compound & symmetry & system & functional & remark & total magnetic moment per atom [Bohr magnetons per atom] \\
\hline
trigonal Fe3Co2Ni & #156 & - & HISS & not the ground state & 2.3 \\
tetragonal Rh3CoAl4 & #123 & - & v2-sregTM & - & 0.1 \\
orthorhombic Rb2AgVSe4 & #70 & (100)-oriented surface, 5.9 Å film & HSE06 & - & 0.1 \\
orthorhombic Fe4CoIr7 & #65 & - & PBEsol & not the ground state & 0.6 \\
tetragonal FeCoPt & #107 & (110)-oriented surface, 9.5 Å film & HSE06 & - & 1.9 \\
tetragonal CdCoO2 & #123 & - & HSE12s & - & 0.8 \\
Pb2RuBiO6 & - & (001) slab, about 8 Å thick (on the ordered crystal's own axes), with Sn for the outermost Pb & LDA & - & 0.2 \\
orthorhombic ScCoH3 & #63 & (100)-oriented surface, 5.2 Å film & PBEsol & - & 0.1 \\